Calculated properties

According to r2SCAN meta-GGA, rhombohedral Hf2 Zn9 Zr1 (R-3m) has a B0 of 119 GPa.